Calculated properties

At the r2SCAN+rVV10 level, bis(acetylacetonato)dicarbonylruthenium adsorbed on bare copper(111) (1.48 nm² surface unit cell) (remark: the adsorbed molecule has a nearly broken bond) shows a shortest distance from the molecule's Ru to the surface's Cu of 2.64 Å, a shortest distance from the molecule's O to the surface's Cu of 2.06 Å, an elongation of the molecule's most stretched Ru-O bond on adsorption of 109 % and a net Bader charge of the adsorbed molecule of -0.83 e.